Computed values

crystal & space group & case & theory & remark & result & experiment \\
\hline
alpha-carbon monoxide & - & - & HSE06+D3 & - & calculated min. direct gap 8.044 eV; median optical excitation energy 12.61 eV & - \\
Na2IrF6 & P-31m & -0.5% biaxial strain in the (0001) plane & HSE & - & magnetization M 0.1 μB/atom & - \\
Ti3Cr5 & Cmmm & - & GGA-PBEsol & - & V/N 13 Å3/atom & - \\
CsNa$_{4}$Cl$_{5}$ & Immm & - & PET-OMAD-S+D3(BJ) (machine-learned potential) & - & ΔE$_{f}$ -1.9 eV atom⁻¹ & - \\
CsSnSb & P63mc & - & r²SCAN & - & V/N 42 Å3/atom & - \\
Ir2Rh4Al3Cd3 & Pmmm & - & GGA-PBEsol & without LO-TO splitting & ω$_{max}$(Γ) 358 1/cm & - \\
TiMo$_{2}$S$_{6}$ & P$\bar{3}$1m & - & r²SCAN+rVV10 & - & ΔE$_{f}$ -1.0 eV atom⁻¹ & - \\
MnCo2Ni & P4/mmm & - & r²SCAN+rVV10 & not the ground state; doubtful & density of states within about 0.2 eV of the Fermi energy 1.581 states/eV per atom; average band velocity magnitude at E$_{F}$ 2.709 10⁵ m/s & - \\
NpSn$_{3}$ & P4/mmm & biaxial ε$_{∥}$ = +0.5%, (100) plane & PBEsol+SOC & - & magnetization M 0.0 μB/atom & - \\
Ti$_{2}$WAl$_{2}$ & C2/m & - & PET-OMat-S (machine-learned potential) & - & lowest zone-center optical phonon frequency (negative if imaginary) 127.7 1/cm & - \\
Ta3NbO10 & Cm & at 4 GPa & r²SCAN & doubtful & CBM effective mass 0.46 m₀ & - \\
BaGe$_{2}$As$_{2}$ & P4$_{2}$mc & - & HSE & - & calculated min. direct gap 0.963 eV & - \\
Cu3Pd3C2 & R32 & - & PET-OMat-S (machine-learned potential) & - & G$_{VRH}$ 44.80 GPa; VRH Young's modulus 117.5 GPa; C$_{11}$ 159.8 GPa; C$_{12}$ 70.52 GPa; C$_{13}$ 79.70 GPa; C$_{33}$ 156.6 GPa & - \\
RuNiCu5Al & Pmm2 & at 2 GPa & MACE-MPA-0 (machine-learned potential) & - & V/N 12 Å3/atom & - \\
KReBr6 & R-3 & - & PBEsol+SOC & - & magnetization M 0.2 μB/atom & - \\
YIrGe$_{2}$ & Cmcm & - & MACE-MPA-0 (machine-learned potential) & - & ΔE$_{f}$ -0.7 eV atom⁻¹ & - \\
Ge$_{2}$HgS$_{2}$Te & P$\bar{3}$m1 & 4.5 GPa & HSE & doubtful & calculated VBM–CBM gap 0.2 eV & - \\
elemental lithium (Li) & I4/mmm & - & CHGNet 0.3.0 (machine-learned potential) & doubtful & G$_{VRH}$ 8.35 GPa; VRH Young's modulus 21.93 GPa; polycrystalline Poisson's ratio ν (Hill average) 0.314; longitudinal sound velocity v$_{l}$ (polycrystalline) 7.422 km/s; S-wave velocity of the polycrystalline material 3.865 km/s; elastic Debye temperature θ$_{D}$ 469.5 K & Li (Im-3m): longitudinal speed of sound = 6.033 km/s, transverse speed of sound = 2820 m/s (at 12 MHz), Debye temperature = 335 K (referred to 0 K); Li (bcc, Im-3m): Young's modulus = 11.7 GPa, Poisson's ratio = 0.36 (polycrystal, derived from measured elastic moduli); Li (phase not stated): shear modulus = 4.24 GPa (83 K) \\
LaPd$_{4}$Si & Cmmm & - & GGA-PBEsol & - & R at 589 nm 60.29 %; optical constant n at 589 nm 2.253; k at 589 nm 3.480; optical constant n at 193 nm 1.420; k at 193 nm 1.535 & - \\
Mn2IrCo2PdGa2 & P-4m2 & at 2 GPa & LAK & - & calculated VBM–CBM gap 0.0 eV & - \\
NiAs-type PtSn & - & strained +3.6% in shear between [11$\bar{2}$0] and [1$\bar{1}$00] & r²SCAN & - & density of states within about 0.2 eV of the Fermi energy 0.352 states/eV per atom; average band velocity magnitude at E$_{F}$ 10.15 10⁵ m/s; elastic strain energy 1.868 meV/atom; stress in shear 0.899 GPa & - \\
Hf$_{8}$Ru$_{3}$Ni & P4/mmm & - & PET-OMat-S (machine-learned potential) & without LO-TO splitting & ω$_{max}$(Γ) 173 1/cm & - \\
triiodoborane (BI$_{3}$) & P6$_{3}$/m & 4 GPa & optB86b-vdW & doubtful & reciprocal of the direction-averaged inverse hole effective mass 0.634 m₀ & - \\
CdSnSSe & Pmm2 & - & r²SCAN+rVV10 & - & V/N 24 Å3/atom & - \\